## Au1 Hf1 Zn1 in P-62m
r2SCAN meta-GGA results
optical reflectivity R at 450 nm: 51 %
optical reflectivity R at 550 nm: 58 %
optical reflectivity R at 633 nm: 58 %
optical reflectivity R at 650 nm: 58 %

## In2 Nb5 Ti4 in C2/m
r2SCAN meta-GGA results
optical reflectivity R at 450 nm: 52 %
optical reflectivity R at 550 nm: 57 %
optical reflectivity R at 633 nm: 60 %
optical reflectivity R at 650 nm: 60 %

## Au4 Bi1 Sb1 in F-43m
r2SCAN meta-GGA results
optical reflectivity R at 450 nm: 57 %
optical reflectivity R at 550 nm: 53 %
optical reflectivity R at 633 nm: 51 %
optical reflectivity R at 650 nm: 51 %

## Ga2 In5 Y4 in P2/m
r2SCAN meta-GGA results
optical reflectivity R at 450 nm: 55 %
optical reflectivity R at 550 nm: 52 %
optical reflectivity R at 633 nm: 54 %
optical reflectivity R at 650 nm: 54 %

## As5 La6 Sb1 in C2/m
r2SCAN+rVV10 results
optical reflectivity R at 450 nm: 34 %
optical reflectivity R at 550 nm: 32 %
optical reflectivity R at 633 nm: 34 %
optical reflectivity R at 650 nm: 34 %

## Pt3 Rh3 Sc2 in Pmmm
r2SCAN meta-GGA results
optical reflectivity R at 450 nm: 57 %
optical reflectivity R at 550 nm: 47 %
optical reflectivity R at 633 nm: 61 %
optical reflectivity R at 650 nm: 63 %

## Ag1 Au1 In1 La1 in F-43m
r2SCAN meta-GGA results
optical reflectivity R at 450 nm: 31 %
optical reflectivity R at 550 nm: 62 %
optical reflectivity R at 633 nm: 68 %
optical reflectivity R at 650 nm: 70 %

## Ag1 La4 Pd12 in Im-3m
r2SCAN meta-GGA results
optical reflectivity R at 450 nm: 52 %
optical reflectivity R at 550 nm: 47 %
optical reflectivity R at 633 nm: 48 %
optical reflectivity R at 650 nm: 48 %